DFT results

CoNi2Se (P4/nmm) by r2SCAN -> bulk modulus 50 GPa
CsPbSi2O4Cl (P-3m1) by r2SCAN -> bulk modulus 29 GPa
Bi16O25 (P1) by r2SCAN -> bulk modulus 45 GPa
IrTe2 (P-3m1) by r2SCAN+rVV10 -> bulk modulus 63 GPa; vs experiment: bulk modulus 126 GPa
Zn10Sn3O13 (P-3m1) by r2SCAN -> bulk modulus 63 GPa
Ti4TaNbO13 (P2/m) by r2SCAN -> bulk modulus 193 GPa
ordered Ge0.75Si0.25O2 (I-42m) by r2SCAN -> bulk modulus 66 GPa
ordered Na0.5Li2.5Ga4SbTe6 (P1) by r2SCAN -> bulk modulus 33 GPa
Na3SrTa4O12 (Im-3) by r2SCAN -> bulk modulus 150 GPa
HfTi2Hg4 (I4mm) by r2SCAN -> bulk modulus 103 GPa
Ba7Ta6O21 (C2/m) by r2SCAN -> bulk modulus 121 GPa
ScZrN2 (R-3m) by r2SCAN -> bulk modulus 237 GPa
CuMo2O6 (P-1) by r2SCAN -> bulk modulus 108 GPa
CoIr4 (P63/mmc) by r2SCAN -> bulk modulus 337 GPa
Ti2VO5 (C2/c) by r2SCAN+U -> bulk modulus 189 GPa
LiNi3Sn2 (Pnnm) by r2SCAN -> bulk modulus 124 GPa
MgWO4·H2O (C2/c) by r2SCAN -> bulk modulus 36 GPa
AuSbF6 (P-1) by r2SCAN+rVV10 -> bulk modulus 23 GPa
CeMgSc4Nb6O24 (P-1) by r2SCAN -> bulk modulus 162 GPa
KAgMgTe2 (I-4m2) by r2SCAN+rVV10 -> bulk modulus 25 GPa
LiY(CN2)2 (Pbcn) by r2SCAN+rVV10 -> bulk modulus 50 GPa
Na3WO5 (P21/c) by r2SCAN+U -> bulk modulus 42 GPa
DyAu2Al2 (P4/nmm) by r2SCAN -> bulk modulus 115 GPa
Sn(BF4)2 (C2/m) by r2SCAN+rVV10 -> bulk modulus 46 GPa